Relaxed structures from a DFT study of the ligand transfer F* + SiBr(CH3)3 → Br* + SiF(CH3)3, which hands Br to a top Si atom (originally bonded to 3 O and 1 F) on α-cristobalite SiO2(101) with 4.9 F per nm²

They can include metastable forms and reference structures, such as a clean host or a free molecule. Learned potentials proposed many of the starting structures, and made any amorphous part.

A slab (BrC3F8H17O56Si33), relaxed in r2SCAN+rVV10 with the first 40 atoms held:
118
Lattice="12.8567 0 0 -2.0524 12.6918 0 0 0 25" pbc="T T F"
H 7.08 2.814 6
H 3.353 5.987 6
H -0.375 9.16 6
H 8.755 12.333 6
H 1.73 0.184 6.474
H 10.859 3.357 6.474
H 7.132 6.53 6.474
H 3.405 9.703 6.474
O 5.86 1.102 7.332
O 2.133 4.275 7.332
O 11.262 7.448 7.332
O 7.535 10.621 7.332
Si 6.589 2.542 7.355
Si 2.862 5.715 7.355
Si -0.866 8.888 7.355
Si 8.264 12.061 7.355
Si 2.254 0.295 7.843
O 9.267 0.518 7.774
Si 11.383 3.467 7.843
O 5.539 3.691 7.774
Si 7.656 6.64 7.843
O 1.812 6.864 7.774
Si 3.929 9.813 7.843
O 10.941 10.037 7.774
O 0 2.816 7.898
O 9.129 5.989 7.898
O 5.402 9.162 7.898
O 1.675 12.335 7.898
Si 5.232 0.017 8.345
O 2.383 1.84 8.29
Si 1.505 3.19 8.345
O 11.512 5.013 8.29
Si 10.634 6.363 8.345
O 7.785 8.186 8.29
Si 6.907 9.536 8.345
O 4.058 11.358 8.29
O 7.806 2.577 8.414
O 4.078 5.75 8.414
O 0.351 8.923 8.414
O 9.481 12.096 8.414
Si 9.104 1.719 8.845
Si 5.377 4.893 8.844
Si 1.649 8.064 8.847
Si 10.778 11.237 8.845
O 10.407 2.674 8.866
O 6.682 5.846 8.865
O 2.953 9.019 8.865
O -0.774 12.192 8.866
O 5.262 0.645 9.834
O 1.533 3.812 9.836
O 10.667 6.988 9.836
O 6.943 10.17 9.831
O 8.901 1.123 10.329
O 5.173 4.31 10.332
O 1.446 7.471 10.332
O 10.573 10.64 10.329
Si 4.702 0.347 11.317
O 0.243 2.092 11.319
Si 0.99 3.526 11.328
O 9.404 5.254 11.325
Si 10.128 6.699 11.328
O 5.678 8.403 11.267
Si 6.388 9.855 11.313
O 1.915 11.599 11.29
O 3.646 1.486 11.741
O 9.07 7.84 11.749
O 5.327 10.993 11.742
Si 9.508 1.255 11.821
Si 5.787 4.434 11.822
O -0.054 4.679 11.751
Si 2.065 7.615 11.821
Si -1.672 10.782 11.82
O 10.982 0.6 11.885
O 7.267 3.792 11.868
O 3.54 6.968 11.867
O -0.202 10.12 11.882
O 2.201 9.166 12.247
O -1.529 12.333 12.246
Si 12.489 0.977 12.308
O 9.649 2.803 12.261
Si 8.772 4.148 12.307
O 5.915 5.978 12.286
Si 5.045 7.332 12.297
Si 1.306 10.498 12.296
O 5.917 0.369 12.38
O 2.209 3.557 12.383
O 11.344 6.745 12.386
O 7.597 9.898 12.381
O 8.524 0.464 12.819
Si 3.505 2.7 12.803
O 4.836 3.598 12.809
Si -0.211 5.892 12.805
O 1.091 6.833 12.833
Si 8.904 9.056 12.798
O 10.203 10.002 12.83
Si 5.169 12.212 12.789
F 5.106 7.996 13.72
F 12.517 1.546 13.773
F 8.787 4.717 13.775
F 1.34 11.087 13.753
F 3.303 2.099 14.235
F -0.427 5.318 14.246
F 8.696 8.481 14.242
F 4.969 11.639 14.234
H 6.853 6.23 14.999
H 6.13 3.252 15.073
Br 3.408 5.503 15.28
C 6.56 6.325 16.045
C 5.828 3.348 16.117
H 6.214 7.346 16.208
H 5.042 2.618 16.309
Si 5.267 5.076 16.509
H 6.691 3.098 16.742
H 7.456 6.165 16.652
C 4.749 5.233 18.286
H 3.955 4.526 18.528
H 4.386 6.239 18.505
H 5.599 5.029 18.943

A slab (BrC3F8H17O56Si33), relaxed in r2SCAN+rVV10 with the first 40 atoms held:
118
Lattice="12.8567 0 0 -2.0524 12.6918 0 0 0 25" pbc="T T F"
H 7.08 2.814 6
H 3.353 5.987 6
H -0.375 9.16 6
H 8.755 12.333 6
H 1.73 0.184 6.474
H 10.859 3.357 6.474
H 7.132 6.53 6.474
H 3.405 9.703 6.474
O 5.86 1.102 7.332
O 2.133 4.275 7.332
O 11.262 7.448 7.332
O 7.535 10.621 7.332
Si 6.589 2.542 7.355
Si 2.862 5.715 7.355
Si -0.866 8.888 7.355
Si 8.264 12.061 7.355
Si 2.254 0.295 7.843
O 9.267 0.518 7.774
Si 11.383 3.467 7.843
O 5.539 3.691 7.774
Si 7.656 6.64 7.843
O 1.812 6.864 7.774
Si 3.929 9.813 7.843
O 10.941 10.037 7.774
O 0 2.816 7.898
O 9.129 5.989 7.898
O 5.402 9.162 7.898
O 1.675 12.335 7.898
Si 5.232 0.017 8.345
O 2.383 1.84 8.29
Si 1.505 3.19 8.345
O 11.512 5.013 8.29
Si 10.634 6.363 8.345
O 7.785 8.186 8.29
Si 6.907 9.536 8.345
O 4.058 11.358 8.29
O 7.806 2.577 8.414
O 4.078 5.75 8.414
O 0.351 8.923 8.414
O 9.481 12.096 8.414
Si 9.103 1.719 8.844
Si 5.378 4.891 8.847
Si 1.649 8.065 8.846
Si 10.779 11.238 8.845
O 10.408 2.673 8.866
O 6.68 5.848 8.864
O 2.953 9.02 8.865
O -0.774 12.193 8.865
O 5.26 0.643 9.834
O 1.533 3.815 9.836
O 10.663 6.991 9.834
O 6.937 10.17 9.831
O 8.893 1.125 10.328
O 5.193 4.292 10.331
O 1.444 7.473 10.331
O 10.576 10.646 10.33
Si 4.694 0.37 11.319
O 0.217 2.111 11.314
Si 0.965 3.543 11.321
O 9.355 5.279 11.306
Si 10.097 6.715 11.319
O 5.611 8.463 11.289
Si 6.366 9.891 11.314
O 1.895 11.629 11.313
O 3.649 1.53 11.722
O -0.075 4.707 11.724
O 9.053 7.875 11.725
O 5.324 11.053 11.722
Si 9.5 1.275 11.818
Si 5.782 4.463 11.831
Si 2.045 7.627 11.825
Si -1.684 10.8 11.825
O 10.968 0.61 11.886
O 7.251 3.802 11.938
O 3.512 6.965 11.903
O -0.215 10.138 11.907
O 9.649 2.827 12.237
O 5.921 6.023 12.213
O 2.188 9.181 12.24
O -1.539 12.354 12.242
Si 12.472 0.994 12.306
Si 8.769 4.171 12.32
Si 5.024 7.351 12.299
Si 1.296 10.516 12.311
O 5.902 0.406 12.389
O 2.17 3.573 12.394
O 11.305 6.751 12.389
O 7.57 9.915 12.387
O 8.516 0.5 12.828
Si 3.487 2.735 12.785
O 4.78 3.682 12.816
Si -0.242 5.907 12.793
O 1.053 6.857 12.832
Si 8.883 9.075 12.792
O 10.178 10.029 12.829
Si 5.161 12.252 12.792
F 12.5 1.565 13.771
F 8.874 4.746 13.778
F 5.078 7.945 13.753
F 1.345 11.09 13.774
F 3.299 2.135 14.223
F -0.442 5.309 14.227
F 8.688 8.485 14.229
F 4.958 11.651 14.226
H 6.389 2.207 14.507
H 8.039 2.569 15.049
C 7.051 2.237 15.374
Br 5.945 5.357 15.728
H 7.148 1.22 15.764
H 4.025 2.584 16.593
Si 6.37 3.363 16.693
C 4.767 2.724 17.379
H 8.546 4.081 17.615
H 4.929 1.759 17.868
C 7.625 3.667 18.029
H 4.356 3.413 18.119
H 7.872 2.731 18.537
H 7.244 4.367 18.774

A slab (BrC3F8H17O56Si33), relaxed in r2SCAN+rVV10 with the first 40 atoms held:
118
Lattice="12.8567 0 0 -2.0524 12.6918 0 0 0 25" pbc="T T F"
H 7.08 2.814 6
H 3.353 5.987 6
H -0.375 9.16 6
H 8.755 12.333 6
H 1.73 0.184 6.474
H 10.859 3.357 6.474
H 7.132 6.53 6.474
H 3.405 9.703 6.474
O 5.86 1.102 7.332
O 2.133 4.275 7.332
O 11.262 7.448 7.332
O 7.535 10.621 7.332
Si 6.589 2.542 7.355
Si 2.862 5.715 7.355
Si -0.866 8.888 7.355
Si 8.264 12.061 7.355
Si 2.254 0.295 7.843
O 9.267 0.518 7.774
Si 11.383 3.467 7.843
O 5.539 3.691 7.774
Si 7.656 6.64 7.843
O 1.812 6.864 7.774
Si 3.929 9.813 7.843
O 10.941 10.037 7.774
O 0 2.816 7.898
O 9.129 5.989 7.898
O 5.402 9.162 7.898
O 1.675 12.335 7.898
Si 5.232 0.017 8.345
O 2.383 1.84 8.29
Si 1.505 3.19 8.345
O 11.512 5.013 8.29
Si 10.634 6.363 8.345
O 7.785 8.186 8.29
Si 6.907 9.536 8.345
O 4.058 11.358 8.29
O 7.806 2.577 8.414
O 4.078 5.75 8.414
O 0.351 8.923 8.414
O 9.481 12.096 8.414
Si 9.104 1.719 8.844
Si 5.377 4.893 8.844
Si 1.65 8.064 8.847
Si 10.778 11.237 8.845
O 10.407 2.674 8.866
O 6.682 5.847 8.865
O 2.953 9.02 8.865
O -0.774 12.192 8.866
O 5.264 0.645 9.833
O 1.53 3.813 9.836
O 10.667 6.991 9.834
O 6.933 10.162 9.836
O 8.899 1.122 10.328
O 5.177 4.305 10.33
O 1.452 7.473 10.334
O 10.574 10.641 10.329
Si 4.696 0.347 11.313
O 0.219 2.095 11.305
Si 0.974 3.525 11.323
O 9.383 5.263 11.308
Si 10.116 6.703 11.322
O 5.66 8.415 11.3
Si 6.38 9.862 11.322
O 1.913 11.597 11.283
O 3.633 1.484 11.729
O -0.065 4.684 11.743
O 9.064 7.852 11.739
O 5.327 11.009 11.747
Si 9.502 1.263 11.821
Si 5.783 4.432 11.823
Si 2.059 7.617 11.828
Si -1.676 10.788 11.821
O 10.971 0.598 11.895
O 7.262 3.787 11.883
O 3.532 6.968 11.896
O -0.206 10.127 11.89
O 9.653 2.814 12.248
O -1.534 12.341 12.242
Si 12.479 0.982 12.304
Si 8.769 4.156 12.303
O 5.912 5.976 12.279
Si 5.04 7.327 12.321
O 2.194 9.169 12.255
Si 1.304 10.505 12.298
O 5.903 0.376 12.385
O 2.186 3.542 12.384
O 11.327 6.742 12.386
O 7.593 9.907 12.385
O 8.511 0.486 12.823
Si 3.492 2.697 12.79
O 4.816 3.602 12.799
Si -0.226 5.893 12.803
O 1.072 6.839 12.832
Si 8.9 9.062 12.796
O 10.198 10.009 12.83
Si 5.162 12.227 12.795
F 12.52 1.556 13.768
F 8.81 4.735 13.765
F 5.113 7.953 13.76
F 1.345 11.106 13.751
F 3.311 2.088 14.225
F -0.442 5.312 14.241
F 8.697 8.478 14.236
F 4.962 11.659 14.242
H 5.806 3.067 15.165
Br 3.193 5.464 15.231
H 6.582 4.653 15.318
C 6.068 3.86 15.865
H 6.773 3.448 16.594
H 3.277 2.406 16.818
Si 4.568 4.506 16.756
H 5.555 6.66 17.46
C 3.598 3.141 17.557
C 5.026 5.847 17.959
H 2.712 3.531 18.059
H 4.213 2.629 18.302
H 4.139 6.263 18.439
H 5.678 5.445 18.739
